Calculated properties

With r2SCAN+rVV10, we obtain for the reaction Si-H + HF → Si-F + H2 of one molecule with one Si-H bond in hydrogenated amorphous silicon carbonitride (a-SiCN:H, 39 at.% H, Si36N22C28H54 cell) (at one 1.5 Å bond picked as typical, with the attacked Si bonded to 1 H, 1 N and 2 C, and the leaving H to 1 Si, at the transition state) (remark: the glass is a bond-switching model) an imaginary wavenumber with the rest of the glass held still of 421 cm-1, a distance from the attacked Si to the leaving H of 1.88 Å, a distance from the attacked Si to the molecule's F of 2.37 Å, a distance from the molecule's F to the transferred H of 1.45 Å and a distance from the leaving H to the transferred H of 0.81 Å.
With r2SCAN+rVV10, we obtain for the reaction Si-O + H2O → Si-OH + H-O of one molecule with one Si-O bond in SiO2 (amorphous) (at one 1.63 Å bond picked for a low transition state, with the attacked Si bonded to 4 O, and the leaving O to 2 Si at an angle of 117° to the bond, at the transition state) (remark: a learned potential made the glass; the attacked bond doesn't fully break) an imaginary wavenumber with the rest of the glass held still of 1036 cm-1, a distance from the attacked Si to the leaving O of 1.87 Å, a distance from the attacked Si to the molecule's O of 1.76 Å, a distance from the molecule's O to the transferred H of 1.22 Å and a distance from the leaving O to the transferred H of 1.21 Å.
With r2SCAN+rVV10, we obtain for the reaction B-O + H2O → B-OH + H-O of one molecule with one B-O bond in borophosphosilicate glass with a 3:2:14 molar ratio of boron to phosphorus to silicon (model composition Si28B6P4O75) (at one 1.37 Å bond picked as typical, with the attacked B bonded to 3 O, and the leaving O to 1 B and 1 Si at an angle of 138° to the bond, at the transition state) (remark: the glass is a bond-switching model) an imaginary wavenumber with the rest of the glass held still of 1075 cm-1, a distance from the attacked B to the leaving O of 1.62 Å, a distance from the attacked B to the molecule's O of 1.56 Å, a distance from the molecule's O to the transferred H of 1.29 Å and a distance from the leaving O to the transferred H of 1.16 Å.